First-principles data

ordered TiS0.5Se0.5Te (space group P3m1), constrained to the Hf2SSeTe2 lattice | HSE06+D3(BJ) | DOS within ~0.4 eV of E_F 0.329 states/eV per atom
β-gallia, uniaxial strain ε = -2% along [010] | evGW0@r2SCAN | theoretical direct band gap 4.872 eV; vs experiment: unstrained Ga2O3 (β, C2/m): smallest direct gap 4.9 eV (ARPES)
Zr6Sn2O (space group Fm-3m), on the lattice of Ti6Sn2O | r2SCAN+rVV10 | DOS within ~0.2 eV of E_F 0.950 states/eV per atom
Sn2PtAuPd (space group P3m1) | BLYP | volume per atom 21.9 Å3/atom
ZnPbO2 (space group Pnma), under 8 GPa | HSE06 | lowest optical-branch frequency at the BZ center (negative for an imaginary mode) 32.98 1/cm
ordered InP0.25As0.25Sb0.5 (space group Pmm2) | GGA-PBEsol (remark: without LO-TO splitting) | top zone-centre optical mode 279 1/cm
Be2SnGeAs4 (space group I-4), +2% biaxial strain in the (001) plane | HSE06 | volume per atom 21.4 Å3/atom
Ti3Ir2NiAl3 (space group P-62m), +4.5% biaxial strain in the (0001) plane | WC | DOS within ~0.2 eV of E_F 0.617 states/eV per atom
ordered AgInTe0.5Se1.5 (space group C2) | rSCAN | m_e* 0.06 m0
scandium orthoaluminate (ScAlO3) (space group P21/m), -3% equibiaxial strain in (100) | SCAN0 | theoretical direct band gap 8.067 eV
potassium niobium oxide (KNbO3) (space group R-3) | GGA-PBEsol | total (electronic + ionic) dielectric constant 11.9; vs experiment: KNbO3 (perovskite, Amm2): static permittivity 700 (298 K)
ZnNiPtAg (space group I-4m2) | PET-OMat-S (machine-learned potential) | lowest optical-branch frequency at the BZ center (negative for an imaginary mode) 128.8 1/cm
CsHBrI (space group Pm) | GGA-PBEsol | lowest optical-branch frequency at the BZ center (negative for an imaginary mode) 26.37 1/cm | average electronic part of the relative permittivity 2.948 | isotropically averaged refractive index n(λ → ∞) 1.717
Ag2PdLiZr8 (space group I4/mmm) | r²SCAN | volume per atom 20.8 Å3/atom
Cs2KRbAu2P2 (space group Pm), at 8 GPa | HISS+SOC | volume per atom 26.0 Å3/atom
Al3GaP2As2 (space group Amm2) | r²SCAN | volume per atom 21.6 Å3/atom